Calculated properties

ordered In0.25Al0.75As in P-43m, Al-site Ru (RuAl), alloy with an ordered atomic arrangement
functional: r2SCAN
shortest Ru–As bond length, q = +1: 2.39 Å
Ru displacement from the ideal lattice site, charge state +1: 0.01 Å
shortest Ru–As bond length, q = 0: 2.42 Å
Ru displacement from the ideal lattice site, charge state 0: 0.04 Å
shortest Ru–As bond length, q = -2: 2.45 Å
Ru displacement from the ideal lattice site, charge state -2: 0.02 Å